formula  system  method  remark  intrinsic coercive field for forward switching, from the steepest slope of the energy path [MV/cm]  homogeneous-switching coercive field from the path's steepest slope, backward [MV/cm]
gadolinium-doped Hf0.5Zr0.5O2 in the polar Pca2_1 phase, Gd on 6.25% of cation sites with compensating V_O on 1.56% of O sites  (001) thin film, in-plane biaxial strain -2%, one Hf15Zr15Gd2O63 quasirandom supercell, homogeneous ferroelectric switching with the path passing through the tetragonal polymorph  LDA  the same calculation in r2SCAN+rVV10 missed its lab check; real films switch at far lower fields  9.0  7.4
neodymium-doped HfO2 in the polar Pca2_1 phase, Nd on 6.25% of cation sites with compensating V_O on 1.56% of O sites  cell relaxed to zero stress, single Hf30Nd2O63 SQS, all units switched together via the tetragonal structure  r²SCAN  the same calculation in r2SCAN+rVV10 missed its lab check; the tetragonal structure is distorted; real films switch at far lower fields  18.1  13.3